formula, space group, system, functional, remark, result
bare (-111) surface of monoclinic ZrO2, -, "O atom (bonded to C) of intact adsorbed CO, adsorbed at an areal density of 0.75/nm²", r2SCAN ΔSCF on r2SCAN+rVV10 geometries, "not checked against measurements; less sure, as electrons probably drifted into a level that the hole pulls down", O 1s binding energy minus that of O bonded to C in gaseous CO -2.03 eV; final-state contribution to the O 1s core-level shift relative to O bonded to C in gas-phase CO -2.80 eV
ordered Ga0.875Al0.125As, "F-43m, cubic", "Ta-on-Al substitution, atomically ordered alloy", DD-RSH-CAM, -, "nearest-neighbour Ta–As distance, charge state +2 2.48 Å; displacement of Ta from the lattice site in charge state +2 0.07 Å; nearest-neighbour Ta–As distance, charge state 0 2.52 Å; displacement of Ta from the lattice site in charge state 0 0.01 Å"
an interstitial O at the 180° domain wall on (100) in polar orthorhombic (Pca21) HfO2, -, "with the tetragonal pattern reversed and the polar layers in register, charge -2, defect at (0, 0, 0.5) of the non-polar parent's cell, one defect per 51 Å² of wall", HSE06 on r2SCAN+rVV10 geometries, "not checked against measurements; the interstitial leaves its cage as the wall passes; the defect changes its form as the wall passes; uncorrected for its images' field, which can attract the wall", magnitude of the defect energy difference between the two domains 0.002 eV
"O vacancy next to 2 substitutional N on 2 neighboring O sites, near the interface of amorphous HfO2 on amorphous SiO2", -, "a-HfO2 side of interface 1, d = 1.2 Å", r²SCAN, one site in one model; a metastable level in HSE06; involves a charge at which two N have bonded as N2 or its anion; the defect moves or rebonds away from this site; includes a wider rearrangement of the stack; the same calculation in HSE06 missed its lab check, "E(+3/+2) − EV, with EV of amorphous HfO2 1.76 eV; E(+2/+1) − EV, with EV of amorphous HfO2 2.13 eV"
fragmentation of surface-bound Al(CH3)2Cl into surface-bound Al(CH3)Cl and CH3 on aluminum-terminated Al3Ti(110) with 17.1 predeposited aluminum atoms per square nanometer, -, 1.4 nm² surface supercell, r2SCAN+rVV10//rev-vdW-DF2, "the same calculation in rev-vdW-DF2 missed its lab check on clean surfaces' barriers; the barrier may be too high, as the path starts above the reactants' lowest state", activation barrier relative to the adsorbed reactant 0.21 eV; transition-state energy relative to the gas-phase reactant -0.69 eV
ordered AlSb0.125As0.875, "F-43m, cubic", "Li interstitial, chemically ordered alloy, elemental reservoirs (Δμi = 0 for all species)", r2SCAN with HSE06 band edges, a lower state may be missing; not checked against measurements, "defect formation enthalpy with the Fermi energy at midgap -0.58 eV; energetically most favorable charge state, Fermi level halfway between VBM and CBM 1 e"
α-arsenic tritelluride, -, "Ti-on-As substitution, 4i lattice site, nearest-neighbour shell of 6 Te atoms, mean separation 2.87 Å", HSE06, -, "nearest-neighbour Ti–Te distance, charge state +1 2.64 Å; displacement of Ti from the lattice site in charge state +1 0.08 Å; nearest-neighbour Ti–Te distance, charge state 0 2.79 Å; displacement of Ti from the lattice site in charge state 0 0.14 Å"
C-type scandia, -, "defect pair of a F-on-O substitution and the H interstitial, charge -1, C1 symmetry, local vibrational mode: the 3rd highest of 3", HSE06 at r2SCAN's lattice, -, "harmonic mode frequency ω (80-site supercell, Brillouin zone sampled at one point) 930 1/cm"